PBEsol run on IrAgCuAl [F-43m] finished: lowest optical phonon at the zone centre (negative if imaginary) = 132.9 cm⁻¹
HSE06 run on Sc2NiAl [Pmm2] finished: lowest optical phonon at the zone centre (negative if imaginary) = 80.87 cm⁻¹
PBEsol run on Ag2HgGeTe4 [I-4, No. 82], -1.5% equibiaxial strain in (001) finished: lowest optical phonon at the zone centre (negative if imaginary) = 23.38 cm⁻¹
HSE06 run on NbNi2Cu [I4/mmm, No. 139] finished: lowest optical phonon at the zone centre (negative if imaginary) = 160.8 cm⁻¹
PBEsol run on Ta2CSn [R-3m, No. 166] finished: lowest optical phonon at the zone centre (negative if imaginary) = 70.12 cm⁻¹
HSE06 run on Au3VSSe3 [R3m, No. 160] finished: lowest optical phonon at the zone centre (negative if imaginary) = 29.05 cm⁻¹
PET-OMat-S (machine-learned potential) run on MnCoZn4 [P4/mmm] finished: lowest optical phonon at the zone centre (negative if imaginary) = 72.92 cm⁻¹
HISS run on AgIn2 [Fm-3m, No. 225] finished: lowest optical phonon at the zone centre (negative if imaginary) = 99.92 cm⁻¹
PET-OMat-S (machine-learned potential) run on InAlPSb [Pmm2, No. 25] finished: lowest optical phonon at the zone centre (negative if imaginary) = 34.02 cm⁻¹
r2SCAN run on PbTiF6 [Fm-3m, No. 225], lattice parameters set to CaTiF6 values finished: lowest optical phonon at the zone centre (negative if imaginary) = -134.5 cm⁻¹
HSE06 run on ZnGaAlSeTe3 [P1], on the lattice of ZnInAlSeTe3 finished: lowest optical phonon at the zone centre (negative if imaginary) = 63.78 cm⁻¹
PET-OMat-S+D3(BJ) (machine-learned potential) run on Hg4CdSeTe4 [R3m], +3.6% shear strain between [11-20] and [0001] finished: lowest optical phonon at the zone centre (negative if imaginary) = 13.05 cm⁻¹